DFT results

Task: estimate the MS-B86bl result for Pt1 Se6 Ti1 V1 [Cm].
Answer: magnetic moment per atom 0.12 μB per atom

Task: estimate the PBEsol+SOC result for EuHg [R-3m].
Answer: magnetic moment per atom 3.63 μB per atom